First-principles data

bare Cu(111) as against amorphous HfO₂ with 6.7 × 10¹⁴ OH/cm², initial uptake of MoO2Cl2 after the inhibitor acetylacetone (enol) (100 Pa; a full layer wherever it stays), under 10 Pa of precursor
functional: transition-state theory on r2SCAN+rVV10 (no better than guessing on published processes)
remark: this method missed its lab check on sticking probabilities; first steps on ideal surfaces, not a film's selectivity; one patch of a glass that a learned potential made; the limits are for a further step that takes 1 s or no time; this approach missed its lab check on selectivity; uptake on Cu(111) is rough; uptake on HfO2 is rough
lower limit of log10 of the uptake-rate ratio Cu(111)/HfO₂ at 400 °C: 4.2
upper bound of log_10(r_Cu(111)/r_HfO₂), r = uptake rate, at 400 °C: 6.5